r2SCAN+rVV10 gives C15H13NO2 (space group P-1) a field gradient Vzz (N) of -2.39 ×10²¹ V/m², a field gradient's asymmetry (N) of 0.20, a quadrupole coupling size (N) of 1.18 MHz and a highest NQR line (N) of 0.944 MHz.

DFT-r2SCAN gives Li8CoN3 (space group C2/m) a field gradient Vzz (Co) of -2.19 ×10²¹ V/m², a field gradient's asymmetry (Co) of 0.48, a quadrupole coupling size (Co) of 22.2 MHz and a highest NQR line (Co) of 4.64 MHz.

DFT-r2SCAN predicts that LaYZn2Ge2 (space group P63/mmc) has a field gradient Vzz (La) of 0.95 ×10²¹ V/m², a field gradient's asymmetry (La) of 0.00, a quadrupole coupling size (La) of 4.72 MHz, a highest NQR line (La) of 1.01 MHz, a field gradient Vzz (Y) of 2.15 ×10²¹ V/m² and a field gradient's asymmetry (Y) of 0.00.

DFT-r2SCAN predicts that KGd(CO3)2 (space group C2/c) has a field gradient Vzz (K) of 0.72 ×10²¹ V/m², a field gradient's asymmetry (K) of 0.64, a quadrupole coupling size (K) of 1.06 MHz, a highest NQR line (K) of 0.563 MHz, a field gradient Vzz (Gd) of -7.05 ×10²¹ V/m² and a field gradient's asymmetry (Gd) of 1.

DFT-r2SCAN predicts that Sr3Ag2In (space group P4/mmm) has a field gradient Vzz (In) of -13.0 ×10²¹ V/m², a field gradient's asymmetry (In) of 0.00, a quadrupole coupling size (In) of 242 MHz and a highest NQR line (In) of 40.4 MHz.

r2SCAN+rVV10 gives CaPb2SnBr8 (space group P2/m) a field gradient Vzz (Ca) of -0.59 ×10²¹ V/m², a field gradient's asymmetry (Ca) of 0.69, a quadrupole coupling size (Ca) of 0.586 MHz, a highest NQR line (Ca) of 0.119 MHz, a field gradient Vzz (Pb) of -4.33 ×10²¹ V/m² and a field gradient's asymmetry (Pb) of 0.56.

DFT-r2SCAN gives Ca2Pt2Si (space group Fdd2) a field gradient Vzz (Ca) of 3.58 ×10²¹ V/m², a field gradient's asymmetry (Ca) of 0.92, a quadrupole coupling size (Ca) of 3.53 MHz, a highest NQR line (Ca) of 0.688 MHz, a field gradient Vzz (Si) of -2.40 ×10²¹ V/m² and a field gradient's asymmetry (Si) of 0.82.

DFT-r2SCAN predicts that Cs3Re2SF10 (space group I4/mmm) has a field gradient Vzz (Re) of -23.2 ×10²¹ V/m², a field gradient's asymmetry (Re) of 0.00, a quadrupole coupling size (Re) of 1090 MHz, a highest NQR line (Re) of 327 MHz, a field gradient Vzz (S) of -4.01 ×10²¹ V/m² and a field gradient's asymmetry (S) of 0.00.

r2SCAN+rVV10 predicts that Y5NiSb2 (space group Pnma) has a field gradient Vzz (Ni) of -3.12 ×10²¹ V/m², a field gradient's asymmetry (Ni) of 0.73, a quadrupole coupling size (Ni) of 12.2 MHz, a highest NQR line (Ni) of 6.63 MHz, a field gradient Vzz (Sb) of -5.72 ×10²¹ V/m² and a field gradient's asymmetry (Sb) of 0.77.

DFT-r2SCAN predicts that HfNbMn2 (space group P4/mmm) has a field gradient Vzz (Hf) of 1.85 ×10²¹ V/m², a field gradient's asymmetry (Hf) of 0.00, a quadrupole coupling size (Hf) of 151 MHz, a highest NQR line (Hf) of 32.3 MHz, a field gradient Vzz (Nb) of -1.81 ×10²¹ V/m² and a field gradient's asymmetry (Nb) of 0.00.

r2SCAN+U gives TiTa3(PO4)6 (space group P1) a field gradient Vzz (Ti) of 8.52 ×10²¹ V/m², a field gradient's asymmetry (Ti) of 0.16, a quadrupole coupling size (Ti) of 50.9 MHz and a highest NQR line (Ti) of 10.9 MHz.

DFT-r2SCAN gives HfPt5Zn2 (space group I4/mmm) a field gradient Vzz (Hf) of -6.38 ×10²¹ V/m², a field gradient's asymmetry (Hf) of 0.00, a quadrupole coupling size (Hf) of 520 MHz, a highest NQR line (Hf) of 111 MHz, a field gradient Vzz (Zn) of -1.76 ×10²¹ V/m² and a field gradient's asymmetry (Zn) of 0.00.

DFT-r2SCAN predicts that La2Au2Zn3 (space group C2/m) has a field gradient Vzz (La) of 7.11 ×10²¹ V/m², a field gradient's asymmetry (La) of 0.06, a quadrupole coupling size (La) of 35.4 MHz and a highest NQR line (La) of 7.59 MHz.

r2SCAN+rVV10 gives C40H16Br2N8O2 (space group C2) a field gradient Vzz (O) of 14.8 ×10²¹ V/m², a field gradient's asymmetry (O) of 0.63, a quadrupole coupling size (O) of 9.15 MHz, a highest NQR line (O) of 2.57 MHz, a field gradient Vzz (Br) of 73.3 ×10²¹ V/m² and a field gradient's asymmetry (Br) of 0.14.

DFT-r2SCAN gives Ba2RhCu3Sb4 (space group P-4m2) a field gradient Vzz (Ba) of -1.48 ×10²¹ V/m², a field gradient's asymmetry (Ba) of 0.76, a quadrupole coupling size (Ba) of 8.46 MHz, a highest NQR line (Ba) of 4.62 MHz, a field gradient Vzz (Rh) of 1.48 ×10²¹ V/m² and a field gradient's asymmetry (Rh) of 0.00.

DFT-r2SCAN predicts that Y5NS4 (space group I4/mmm) has a field gradient Vzz (N) of -3.66 ×10²¹ V/m², a field gradient's asymmetry (N) of 0.00, a quadrupole coupling size (N) of 1.81 MHz and a highest NQR line (N) of 1.36 MHz.

r2SCAN+rVV10 predicts that Cs2HgCd2Se4 (space group C2/m) has a field gradient Vzz (Cs) of 4.74 ×10²¹ V/m², a field gradient's asymmetry (Cs) of 0.65, a quadrupole coupling size (Cs) of 0.393 MHz, a highest NQR line (Cs) of 0.080 MHz, a field gradient Vzz (Cd) of 5.72 ×10²¹ V/m² and a field gradient's asymmetry (Cd) of 0.86.

r2SCAN+U predicts that RbCr3O5 (space group C2/m) has a field gradient Vzz (Rb) of -8.48 ×10²¹ V/m², a field gradient's asymmetry (Rb) of 0.19, a quadrupole coupling size (Rb) of 27.4 MHz and a highest NQR line (Rb) of 13.8 MHz.

DFT-r2SCAN gives Mg6Sn5Bi (space group Immm) a field gradient Vzz (Bi) of -30.9 ×10²¹ V/m², a field gradient's asymmetry (Bi) of 0.76, a quadrupole coupling size (Bi) of 315 MHz and a highest NQR line (Bi) of 50.0 MHz.

DFT-r2SCAN predicts that Zr6VTe2 (space group P-62m) has a field gradient Vzz (V) of 0.58 ×10²¹ V/m², a field gradient's asymmetry (V) of 0.00, a quadrupole coupling size (V) of 0.729 MHz, a highest NQR line (V) of 0.156 MHz, a field gradient Vzz (Te) of -4.67 ×10²¹ V/m² and a field gradient's asymmetry (Te) of 0.00.

DFT-r2SCAN predicts that NaPd6Si4 (space group P-6m2) has a field gradient Vzz (Na) of -0.37 ×10²¹ V/m², a field gradient's asymmetry (Na) of 0.00, a quadrupole coupling size (Na) of 0.921 MHz and a highest NQR line (Na) of 0.461 MHz.

DFT-r2SCAN gives ScMgZr (space group P4/nmm) a field gradient Vzz (Sc) of 0.03 ×10²¹ V/m², a field gradient Vzz (Mg) of -0.08 ×10²¹ V/m², a field gradient's asymmetry (Mg) of 0.00, a quadrupole coupling size (Mg) of 0.390 MHz, a highest NQR line (Mg) of 0.117 MHz and a field gradient Vzz (Zr) of 3.43 ×10²¹ V/m².

DFT-r2SCAN predicts that Ti2CoIr2CuIn2 (space group P-4m2) has a field gradient Vzz (In) of -1.38 ×10²¹ V/m², a field gradient's asymmetry (In) of 0.80, a quadrupole coupling size (In) of 25.8 MHz and a highest NQR line (In) of 4.06 MHz.

r2SCAN+rVV10 gives C15H23AlSi (space group P-1) a field gradient Vzz (Al) of -5.98 ×10²¹ V/m², a field gradient's asymmetry (Al) of 0.63, a quadrupole coupling size (Al) of 21.2 MHz, a highest NQR line (Al) of 5.96 MHz, a field gradient Vzz (Si) of -0.50 ×10²¹ V/m² and a field gradient's asymmetry (Si) of 0.43.